Simulation summary

When KO2Y (No. 194) is calculated with optPBE-vdW, the formation energy is -3.03 eV per atom.
When H6LaRh (No. 166) is calculated with hybrid DFT (HSE06), the bulk modulus is 70 GPa.
We ran evGW0@r²SCAN on GaIn2Na3O6 (No. 162) (uniaxial [0001] strain of +1%) and found that its calculated smallest direct gap is 4.244 eV.
When F3Li3MoO3 (No. 146) is calculated with DD-PBE0, the calculated band gap is 7.33 eV.
When O7Sn2Ti2 (No. 12) is calculated with hybrid DFT (HSE06), the calculated smallest direct gap is 1.556 eV.
When MgO6SiY2 (No. 148) is calculated with hybrid DFT (HSE06), the lattice constant a is 5.302 Å, the lattice constant c is 12.59 Å, the density is 5.301 g/cm³, the mean distance to the nearest neighbour is 1.898 Å and the mean distance from Y to its 3 nearest neighbours is 2.235 Å.
When HfZrO4 (Pmn21) (+1.5% uniaxial strain along [100]) is calculated with DD-r²SCANH, the calculated band gap is 5.35 eV.
When MgSe3Zn2 (No. 31) is calculated with DFT (PBEsol), the calculated band gap is 1.54 eV.
When NZr4 (No. 221) is calculated with PET-OMAD-S (machine-learned potential), the shear modulus (Hill average) is 50.10 GPa, the Young's modulus (Hill average) is 133.3 GPa, the elastic constant C11 is 176.7 GPa, the elastic constant C12 is 107.6 GPa, the elastic constant C44 is 64.30 GPa and the Poisson's ratio (Hill average) is 0.330.
We ran MACE-MPA-0 (machine-learned potential) on BaH8PdPtSr (No. 8) and found that its formation energy is -0.53 eV per atom.
When Nb4S3Se5 (P3m1) (-1.2% uniaxial strain along [1-100]) is calculated with r²SCAN+D3(BJ) (remark: without LO-TO splitting), the highest zone-center phonon is 373 cm⁻¹.
When Al2InN4Sc (No. 166) (-2.4% biaxial strain parallel to (0001)) is calculated with hybrid DFT (HSE06), the calculated band gap is 2.50 eV.
We ran r²SCAN+D3(BJ) on As2F2O6Zr (No. 164) and found that its lowest optical phonon at the zone centre (negative if imaginary) is -38.04 cm⁻¹.
We ran PET-OMat-S (machine-learned potential) on zinc-blende GaN (No. 216) (+2% biaxial strain parallel to (110)) and found that its energy relative to the unstrained cell is 10.72 meV/atom and its mean in-plane stress, positive in tension is 7.104 GPa.
When Ag2FePd3 (No. 123) is calculated with EAM (force field) (remark: doubtful: it relaxed to a cell whose proportions differ from the given one's by over 8%), the volume is 14.9 Å³ per atom.
When AuNi2Ta (No. 139) is calculated with hybrid DFT (HSE06), the density of states within about 0.2 eV of the Fermi level is 0.652 states/eV per atom and the mean Fermi velocity is 2.681 10⁵ m/s.